{"compound": "ZrHfCN", "space_group": "No. 51", "method": "PET-MAD-S 1.6 (machine-learned potential)", "remark": "without LO-TO splitting", "highest-frequency Γ mode without LO–TO splitting [cm^-1]": 702}
{"compound": "ordered InSb0.75P0.25", "space_group": "No. 8", "system": "under uniaxial strain of +1% in the [001] direction", "method": "DFT-HSE06", "volume [A^3/atom]": 33}
{"compound": "In2Ni6N", "space_group": "No. 225", "method": "DFT-PBEsol", "remark": "doubtful: the average over energy may be far from the value at the Fermi level itself, and can even change the other way", "near-Fermi-level density of states (DOS, window half-width ≈ 0.2 eV) [states/eV per atom]": 0.661}
{"compound": "BiY2O2", "space_group": "No. 139", "system": "+1.2% (100) biaxial strain", "method": "DFT-r2SCAN", "near-Fermi-level density of states (DOS, window half-width ≈ 0.2 eV) [states/eV per atom]": 0.118, "strain energy [meV atom⁻¹]": 1.532, "direction-averaged in-plane stress σip (positive for tension) [GPa]": 1.147}